r²SCAN gives Hf₃KN₄ (P6₃mc, No. 186) (no spin) a cell volume per atom of 13.4 Å3/atom. r²SCAN predicts that CoBe (Pm-3m) has a G-modulus of 119 GPa and a Young's modulus (Y) of 299 GPa.